According to DFT (r2SCAN), O on N's site next to P on N's site in wurtzite GaN (P63mc) (charge +1, atom: P with 4 Ga at 2.20 to 2.21 Å, part of the defect) has a net Bader charge on P in the ground state of -1.03 e.

At the r2SCAN+rVV10 level, layered hexagonal (held flat) ZnO with Ca on 25% of the cation sites (stress-free, one quasi-random Zn36Ca12O48 cell) shows an effective coordination number of zinc of 4.2, an average bond distance of Zn to its bonded neighbors of 2.035 Å, an effective coordination number of calcium of 4.9, an average bond distance of Ca to its bonded neighbors of 2.239 Å, an effective coordination number of oxygen of 4.2 and an average bond distance of O to its bonded neighbors of 2.075 Å.

At the PBE0-D3(BJ)//ωB97X-D3(BJ) level, BF(OH2)(g) dissociating to BF(g) and H2O(g) (remark: not checked against measurements; the neutral has a lower form) shows a dissociation energy at 0 K of 0.06 eV.

At the DFT (PBEsol) level, wurtzite AlN containing 16.7 at.% lanthanum relative to total cations ((0001) film at +1% biaxial strain, one quasi-random Al40La8N48 cell, lowest unconstrained path found for polarization reversal in 48 formula units) (remark: not checked against measurements) shows a ferroelectric switching barrier of 45.7 meV per formula unit.

At the DFT (LDA) level, wurtzite AlN with Mg on 16.7% of the cation sites and Si on 16.7% of the cation sites ((0001) film at +2% biaxial strain, one quasi-random Al32Mg8Si8N48 cell, single domain) (remark: not checked against measurements) shows a piezoelectric stress coefficient e33 of 2.02 C/m2, a piezoelectric stress coefficient e31 of -0.53 C/m2, a piezoelectric stress coefficient e15 of -0.22 C/m2 and an e31,f piezoelectric coefficient of a substrate-clamped film of -1.32 C/m2.

According to one-shot HSE06 on r2SCAN+rVV10 orbitals and geometries, a polar o-phase (Pca21) Hf0.5Zr0.5O2 (111) film with 5 layers of metal ions and vacuum on both sides (polar axis c, Hf and Zr in alternate planes, with 5 H2O taken up on each face per 45 Å² cell) (remark: the same calculation in r2SCAN+rVV10 missed its lab check; includes the effect of the field from its faces' net charge) has an E_ads per H2O on the clean slab (negative if exothermic) of -0.887 eV.

At the r2SCAN+rVV10 level, polar orthorhombic ZrO2 (space group 29) with cation-site Sr at 3.12% and compensating O vacancies on 1.56% of the O sublattice ((001) film at +3% biaxial strain, one quasi-random Zr31SrO63 cell) shows an effective coordination number of strontium of 6.4, an average bond distance of Sr to its bonded neighbors of 2.477 Å, an effective coordination number of zirconium of 6.3, an average bond distance of Zr to its bonded neighbors of 2.151 Å, an effective coordination number of oxygen of 3.2 and an average bond distance of O to its bonded neighbors of 2.155 Å.

According to DFT (PBEsol), a perovskite SrTiO3/LaAlO3 (111) superlattice (2 and 2 cation planes in turn, stress-free, space group P1, pseudocubic axes a ≤ b ≤ c) (remark: not checked against measurements; functionals give different space groups; omits the quantum motion that keeps real SrTiO3 non-polar) has a mean Ti polar displacement along the a axis of 0.033 Å, an average polar displacement of Ti along b of 0.033 Å and a mean Ti polar displacement along the c axis of 0.033 Å.

According to rev-vdW-DF2, Al(N(CH3)2)Br bound to the mixed Al–Sc termination of Al3Sc(111) (remark: this method missed its lab check) has a formation energy w.r.t. Al(s) + HBr(g) + CH4(g) + NH3(g) + H2(g) of -0.92 eV.

According to r2SCAN+rVV10, the initially bare (110) surface of RuO2 after replacing 3.4 O per nm² with 2 Cl each (1.18 nm² cell) (remark: from a provisional projection; its electronic state is in doubt) has an ICOHP(Cl-Ru), mean for added Cl bonded to 2 Ru of -2.85 eV and a mean chlorine–ruthenium bond order (ICOBI) for added chlorine bound to 2 Ru of 0.45.

At the RPBE//rev-vdW-DF2 level, the reaction cyclo[C(CH2CH3)(O)CHCHCHCH]* → (EtCp)* + O* on Ni(111) (remark: not checked against measurements) shows a reaction energy for separately adsorbed reactants and products of -0.96 eV.

At the transition-state theory on ωB97M-V//r2SCAN+rVV10 level, the reaction O-[C6H15Si]* + HfCp(NMe2)3 → O-Hf(C5H5)(NMe2)2* + [C6H15Si]NMe2 (HfCp(NMe2)3 = (cyclopentadienyl)tris(dimethylamido)hafnium) at a full inhibitor layer of butyl(dimethylamino)dimethylsilane (bound by SiMe2(nBu)(NMe2) + H* → SiC6H15* + C2H7N; 2.5 per nm²) on amorphous HfO2 with 6.7 OH/nm² (1.19 nm² cell, gas at 10 Pa) (remark: not checked against measurements; from a constrained structure, not a true saddle; one patch of a glass that a learned potential made; with estimated vibrations) shows an Arrhenius activation energy of the reaction from the adsorbed state at 250 °C of 4.08 eV, a log10 of the first-order rate constant for reaction of the adsorbed species, in s⁻¹, at 250 °C of -31.3 and a log10 of the reactive sticking probability at 250 °C of -43.0.